First-principles data

BaHg in Pm-3m, #221 by r²SCAN+rVV10 → calculated density 8.03 g cm⁻³, energy relative to the most stable decomposition products -52 meV atom⁻¹, energy of cohesion 2.09 eV per atom, DOS(E_F) 0.67 per eV per atom
Hf2Ti3NbN6 in C2/m by DFT-r2SCAN → calculated density 8.98 g cm⁻³, energy relative to the most stable decomposition products 56 meV atom⁻¹, energy of cohesion 6.94 eV per atom, DOS(E_F) 0.39 per eV per atom
Mg2Zn5Al2(Br2Cl)2(OH)14F4 in P-1, #2 by r²SCAN+rVV10 → calculated density 3.23 g cm⁻³, energy relative to the most stable decomposition products 31 meV atom⁻¹, energy of cohesion 3.92 eV per atom
Na2PdH4 in P42/mnm, #136 by DFT-r2SCAN → calculated density 2.87 g cm⁻³, energy relative to the most stable decomposition products 8 meV atom⁻¹, energy of cohesion 2.53 eV per atom
Sc5Zr2AlC6O2 in I4/mmm, #139 by DFT-r2SCAN → calculated density 4.61 g cm⁻³, energy relative to the most stable decomposition products 178 meV atom⁻¹, energy of cohesion 6.68 eV per atom, DOS(E_F) 0.33 per eV per atom
WAs2 in C2/m, #12, no spin by DFT-HSE06 → calculated density 11.07 g cm⁻³
MgInAlO4 in P2/m, #10 by DFT-r2SCAN → calculated density 4.92 g cm⁻³, energy relative to the most stable decomposition products 25 meV atom⁻¹, energy of cohesion 5.41 eV per atom
SrHoNiH5 in P213 by DFT-r2SCAN → calculated density 5.43 g cm⁻³, energy relative to the most stable decomposition products 30 meV atom⁻¹